Calculated properties

gaseous Ru(OAc), name: (acetato)ruthenium
functional: r2SCAN-D4//ωB97X-D3(BJ)
remark: not checked against measurements; not a one-electron transition, so may not be a spectrum's first strong band
vertical EA: 1.05 eV
E(neutral) − E(anion) at the anion's equilibrium geometry: 1.44 eV

gaseous VCl3I, name: trichloroiodovanadium
functional: ωB97M-V//ωB97X-D3(BJ)
remark: not checked against measurements; unsure, as CCSD(T) disagrees; probably a little low, as the bonds to iodine come out too short
vertical EA: 3.82 eV
E(neutral) − E(anion) at the anion's equilibrium geometry: 4.64 eV

gaseous MoCpH, name: (cyclopentadienyl)hydridomolybdenum
functional: CCSD(T)//ωB97X-D3(BJ)
remark: not checked against measurements; a ground state's spin is unsure; spin-contaminated
vertical EA: 0.66 eV

gaseous LuBr, name: lutetium monobromide
functional: PBE0-D3(BJ)//ωB97X-D3(BJ)
remark: not checked against measurements; includes a large, rough spin-orbit shift
vertical EA: 0.46 eV

gaseous GaClI, name: chloroiodogallium
functional: ωB97M-V//ωB97X-D3(BJ)
remark: not checked against measurements; probably a little low, as the bonds to iodine come out too short
vertical EA: 2.45 eV
E(neutral) − E(anion) at the anion's equilibrium geometry: 3.56 eV

gaseous AlBrI2, name: bromodiiodoaluminium
functional: PBE0-D3(BJ)//ωB97X-D3(BJ)
remark: not checked against measurements
vertical EA: 0.47 eV
electron affinity (adiabatic): 1.78 eV
E(neutral) − E(anion) at the anion's equilibrium geometry: 2.73 eV

gaseous Ru(allyl), name: (allyl)ruthenium
functional: PBE0-D3(BJ)//ωB97X-D3(BJ)
remark: not checked against measurements; lacks the spin-orbit correction
vertical EA: 0.37 eV

gaseous Ir(CO)(NH3), name: ammine(carbonyl)iridium
functional: CCSD(T)//ωB97X-D3(BJ)
remark: not checked against measurements; includes a large, rough spin-orbit shift
vertical EA: 0.60 eV
electron affinity (adiabatic): 0.74 eV
E(neutral) − E(anion) at the anion's equilibrium geometry: 0.78 eV

gaseous Co(SiCl3)(CO)2, name: dicarbonyl(trichlorosilyl)cobalt
functional: B2GP-PLYP-D3(BJ)//ωB97X-D3(BJ)
remark: not checked against measurements; a ground state's spin is unsure; an electronic state is unsure
vertical EA: 1.18 eV

gaseous W(CO)5, name: pentacarbonyltungsten
functional: ωB97M-V//ωB97X-D3(BJ)
remark: not checked against measurements
vertical EA: 1.86 eV
electron affinity (adiabatic): 2.07 eV
E(neutral) − E(anion) at the anion's equilibrium geometry: 2.27 eV

gaseous AlH2I, name: dihydridoiodoaluminium
functional: ωB97M-V//ωB97X-D3(BJ)
remark: not checked against measurements
vertical EA: 0.24 eV
electron affinity (adiabatic): 0.78 eV
E(neutral) − E(anion) at the anion's equilibrium geometry: 1.62 eV

gaseous GaI3, name: gallium triiodide
functional: PBE0-D3(BJ)//ωB97X-D3(BJ)
remark: not checked against measurements; probably a little low, as the bonds to iodine come out too short
vertical EA: 1.02 eV
E(neutral) − E(anion) at the anion's equilibrium geometry: 2.99 eV

gaseous ReI4, name: rhenium tetraiodide
functional: PBE0-D3(BJ)//ωB97X-D3(BJ)
remark: not checked against measurements; probably a little low, as the bonds to iodine come out too short
vertical EA: 2.71 eV
E(neutral) − E(anion) at the anion's equilibrium geometry: 3.88 eV

gaseous IrO2H2, name: dihydridodioxoiridium
functional: ωB97M-V//ωB97X-D3(BJ)
remark: not checked against measurements; spin-contaminated
vertical EA: 1.60 eV

gaseous Cr(CO)5, name: pentacarbonylchromium
functional: PBE0-D3(BJ)//ωB97X-D3(BJ)
remark: not checked against measurements; the double hybrid and the other functionals disagree
vertical EA: 1.90 eV

gaseous Nb(NtBu)(NEt2), name: (tert-butylimido)(diethylamido)niobium
functional: ωB97M-V//ωB97X-D3(BJ)
remark: not checked against measurements; a ground state's spin is unsure; spin-contaminated
vertical EA: 0.63 eV
electron affinity (adiabatic): 0.80 eV
E(neutral) − E(anion) at the anion's equilibrium geometry: 0.88 eV

gaseous InBrI, name: bromoiodoindium
functional: B2GP-PLYP-D3(BJ)//ωB97X-D3(BJ)
remark: not checked against measurements; probably a little low, as the bonds to iodine come out too short
vertical EA: 2.65 eV
E(neutral) − E(anion) at the anion's equilibrium geometry: 3.54 eV

gaseous SiHF, name: fluorosilylene
functional: PBE0-D3(BJ)//ωB97X-D3(BJ)
remark: not checked against measurements
vertical EA: 0.78 eV
E(neutral) − E(anion) at the anion's equilibrium geometry: 0.95 eV

gaseous NiI2, name: nickel diiodide
functional: CCSD(T)//ωB97X-D3(BJ)
remark: not checked against measurements; not a one-electron transition, so may not be a spectrum's first strong band; probably a little low, as the bonds to iodine come out too short
vertical EA: 3.38 eV
E(neutral) − E(anion) at the anion's equilibrium geometry: 3.45 eV

gaseous RuO3, name: ruthenium trioxide
functional: CCSD(T)//ωB97X-D3(BJ)
remark: not checked against measurements
vertical EA: 2.33 eV
electron affinity (adiabatic): 2.80 eV
E(neutral) − E(anion) at the anion's equilibrium geometry: 2.73 eV

gaseous SnCl2I2, name: dichlorodiiodotin
functional: CCSD(T)//ωB97X-D3(BJ)
remark: not checked against measurements; probably a little low, as the bonds to iodine come out too short
vertical EA: 1.51 eV
E(neutral) − E(anion) at the anion's equilibrium geometry: 3.29 eV

gaseous IrO2(OH), name: hydroxodioxoiridium
functional: r2SCAN-D4//ωB97X-D3(BJ)
remark: not checked against measurements
vertical EA: 1.62 eV
electron affinity (adiabatic): 2.12 eV
E(neutral) − E(anion) at the anion's equilibrium geometry: 2.33 eV

gaseous GeH2I, name: iodogermyl radical
functional: ωB97M-V//ωB97X-D3(BJ)
remark: not checked against measurements; probably a little low, as the bonds to iodine come out too short
vertical EA: 1.70 eV
E(neutral) − E(anion) at the anion's equilibrium geometry: 3.06 eV

gaseous FeCp(OH), name: (cyclopentadienyl)(hydroxo)iron
functional: B2GP-PLYP-D3(BJ)//ωB97X-D3(BJ)
remark: not checked against measurements; spin-contaminated; an electronic state is unsure
vertical EA: -0.06 eV
electron affinity (adiabatic): 0.22 eV
E(neutral) − E(anion) at the anion's equilibrium geometry: 0.34 eV

gaseous GaClI2, name: chlorodiiodogallium
functional: B2GP-PLYP-D3(BJ)//ωB97X-D3(BJ)
remark: not checked against measurements; probably a little low, as the bonds to iodine come out too short
vertical EA: 0.73 eV
E(neutral) − E(anion) at the anion's equilibrium geometry: 2.97 eV

gaseous FeCl2(CO)4, name: tetracarbonyldichloroiron
functional: B2GP-PLYP-D3(BJ)//ωB97X-D3(BJ)
remark: not checked against measurements; spin-contaminated
vertical EA: 1.67 eV

gaseous Mo(EtCp)(CO), name: carbonyl(ethylcyclopentadienyl)molybdenum
functional: B2GP-PLYP-D3(BJ)//ωB97X-D3(BJ)
remark: not checked against measurements; spin-contaminated
vertical EA: 0.63 eV

gaseous CoF3, name: cobalt trifluoride
functional: CCSD(T)//ωB97X-D3(BJ)
remark: not checked against measurements
vertical EA: 3.40 eV
electron affinity (adiabatic): 3.76 eV
E(neutral) − E(anion) at the anion's equilibrium geometry: 4.50 eV

gaseous CHBr, name: bromomethylene
functional: CCSD(T)//ωB97X-D3(BJ)
remark: not checked against measurements; a ground state's spin is unsure; spin-contaminated
vertical EA: 1.17 eV
electron affinity (adiabatic): 1.48 eV

gaseous CuF(vtms), name: fluoro(vinyltrimethylsilane)copper
functional: B2GP-PLYP-D3(BJ)//ωB97X-D3(BJ)
remark: not checked against measurements
vertical EA: -0.04 eV
electron affinity (adiabatic): 0.47 eV
E(neutral) − E(anion) at the anion's equilibrium geometry: 0.91 eV

gaseous CrBr, name: chromium monobromide
functional: r2SCAN-D4//ωB97X-D3(BJ)
remark: not checked against measurements
vertical EA: 1.21 eV

gaseous AsOI, name: iodooxoarsenic
functional: CCSD(T)//ωB97X-D3(BJ)
remark: not checked against measurements; probably a little low, as the bonds to iodine come out too short
vertical EA: 1.57 eV
E(neutral) − E(anion) at the anion's equilibrium geometry: 1.98 eV